compound; space group; theory; remark; result
ErCl3; C2/m; hybrid DFT (HSE06); 4f levels left out; computed bandgap in the monolayer limit 6.60 eV
titanium(IV) fluoride; I4/mmm; hybrid DFT (HSE06); -; computed bandgap in the monolayer limit 5.46 eV
GaAsS4; P21/c; hybrid DFT (HSE06); -; computed bandgap in the monolayer limit 2.97 eV
C14H16MnN2O6; P21/c; r2SCAN+rVV10; -; computed bandgap in the monolayer limit 1.65 eV
CeFeCl6; C2/m; hybrid DFT (HSE06); -; computed bandgap in the monolayer limit 1.66 eV
NdSmGeI2; P3m1; hybrid DFT (HSE06); 4f levels left out; computed bandgap in the monolayer limit 0.50 eV
AgCSO3F3; R-3; hybrid DFT (HSE06); -; computed bandgap in the monolayer limit 4.72 eV
thallous chloride; Cmcm; hybrid DFT (HSE06); -; computed bandgap in the monolayer limit 4.30 eV
Mn2VSe6; C2/m; r2SCAN+rVV10; -; computed bandgap in the monolayer limit 0.00 eV
UHBrCl; R3m; r2SCAN+rVV10; -; "computed bandgap in the monolayer limit 1.17 eV; computed minimum vertical band gap of the free-standing layer 1.19 eV; computed monolayer band gap with spin-orbit coupling 1.06 eV"
PdTeO3; P21/m; hybrid DFT (HSE06); -; computed bandgap in the monolayer limit 2.73 eV
TeSeO4; Pmmn; hybrid DFT (HSE06); -; computed bandgap in the monolayer limit 4.98 eV
C2H2CuN3; P-1; r2SCAN+rVV10; -; "computed bandgap in the monolayer limit 2.43 eV; computed minimum vertical band gap of the free-standing layer 2.53 eV"
NbSe2Cl2; P-1; hybrid DFT (HSE06); -; computed bandgap in the monolayer limit 2.09 eV
zirconium(IV) sulfide; R-3m; hybrid DFT (HSE06); -; computed bandgap in the monolayer limit 2.03 eV
ZrSnS4; C2/m; hybrid DFT (HSE06); -; computed bandgap in the monolayer limit 1.16 eV
bismuth telluride iodide; P3m1; hybrid DFT (HSE06); -; computed bandgap in the monolayer limit 2.12 eV
zirconium(IV) selenide; P63mc; hybrid DFT (HSE06); -; computed bandgap in the monolayer limit 1.19 eV
C9H8MnO6; P21; hybrid DFT (HSE06); -; computed bandgap in the monolayer limit 3.88 eV
As2P; C2/m; r2SCAN+rVV10; -; computed bandgap in the monolayer limit 1.48 eV
Ca3Fe2O5Br2; I4/mmm; hybrid DFT (HSE06); -; computed bandgap in the monolayer limit 3.69 eV
PbSnIBr3; Cmcm; hybrid DFT (HSE06); -; computed bandgap in the monolayer limit 2.75 eV
YbI2; P-3m1; hybrid DFT (HSE06); -; computed bandgap in the monolayer limit 3.17 eV
dichromium pentoxide; Pmmn; hybrid DFT (HSE06); -; computed bandgap in the monolayer limit 3.17 eV